Computed values

Compound	Symmetry	Case	Method	Remark	Result
MgZrRuRh	F4̄3m	-	HSEsol	-	incompressibility 177 GPa
HfSnSSe₃	Cm	-	PET-OMat-S+D3(BJ) (machine-learned potential)	-	atomic volume 24.5 Å3/atom
kotulskite (palladium monotelluride)	P6₃/mmc	+1.2% uniaxial strain along [1-100]	HSE06	without LO-TO splitting	highest optical phonon frequency at Γ 181 1/cm
TaTiSi	P6̄2m	-	HISS	-	computed energy gap 0.00 eV
PtNi₅	P6̄m2	+1.5% biaxial strain in the (0001) plane, other dimensions held	MS-B86bl	doubtful: the cell isn't fully relaxed	density of electronic states g(E) within roughly 0.2 eV on either side of the Fermi level 1.085 states/eV per atom; spin polarization around the Fermi energy -69.20 %; maximum local spin moment 0.931 μ_B; elastic strain energy -9.673 meV per atom; half-trace of the in-plane stress tensor (compression negative) 5.691 GPa
Sc₃TiBi₂P₂	P3m1	-	SevenNet-l3i5 (machine-learned potential)	-	G_VRH 31.29 GPa; VRH Young's modulus 83.08 GPa; elastic stiffness c11 115.0 GPa; elastic stiffness c12 56.47 GPa; elastic stiffness c13 68.33 GPa; elastic stiffness c33 105.5 GPa
Mo2NiGa	F-43m	-	PET-OMat-S (machine-learned potential)	without LO-TO splitting	highest optical phonon frequency at Γ 215 1/cm
WRuAl	I4mm	-	PBEsol	-	incompressibility 244 GPa